Cs2LiLuCl6 (Fm-3m) by r²SCAN+rVV10 => formation energy -2.5 eV atom⁻¹
Li2Fe2Sb3O12 (P2) by r²SCAN => formation energy -1.7 eV atom⁻¹
ordered Cs0.75Li0.25Pb (R3m, #160) by r²SCAN => formation energy -0.3 eV atom⁻¹
O4SrTl2 (Pnma, #62) by HSE => formation energy -1.3 eV atom⁻¹
Li3Co2Fe2O8 (C2/m) by r²SCAN => formation energy -1.7 eV atom⁻¹
NiRh2Ru3 (P-62m, #189) by r²SCAN => formation energy 0.1 eV atom⁻¹
AgNiCrF6 (R3) by GGA-PBE => formation energy -1.9 eV atom⁻¹
MgZn3Se4 (P-43m) by HSE => formation energy -1.0 eV atom⁻¹
O4TiTl4 (I-4, #82) by HSE => formation energy -1.4 eV atom⁻¹
Cr4CuMn3O12 (Imm2, #44) by r²SCAN => formation energy -2.0 eV atom⁻¹
LiTaOsSn (F-43m) by r²SCAN => formation energy -0.3 eV atom⁻¹
BrLuO4Y2 (P4/mmm, #123) by HSE => formation energy -3.3 eV atom⁻¹
KIn3S4 (Cm) by r²SCAN+rVV10 => formation energy -0.9 eV atom⁻¹
AlO5V2 (Fdd2, #43) by r²SCAN+U => formation energy -2.7 eV atom⁻¹
IrY4 (Pbcm, #57) by r²SCAN => formation energy -0.5 eV atom⁻¹
Ho2PbPd2 (P4/mbm, #127) by r²SCAN => formation energy -0.9 eV atom⁻¹
Al2AsO8V (C2, #5) by r²SCAN+U => formation energy -2.5 eV atom⁻¹
F6Na2Pu (P-3, #147) by HSE => formation energy -3.4 eV atom⁻¹
Br6TaTl (F-43m, #216) by r²SCAN+rVV10 => formation energy -1.0 eV atom⁻¹
Al2Be18C11Si (P3m1, #156) by r²SCAN => formation energy -0.3 eV atom⁻¹
Ag3Cl6Y (R-3, #148) by r²SCAN+rVV10 => formation energy -1.5 eV atom⁻¹
Ca3Te10Th2Y2 (P-3m1, #164), spin-paired calculation by r²SCAN+rVV10 => formation energy -1.6 eV atom⁻¹
AuSnF8 (Cm) by r²SCAN => formation energy -1.8 eV atom⁻¹
Na3O4Ta (P2/c, #13) by r²SCAN => formation energy -2.5 eV atom⁻¹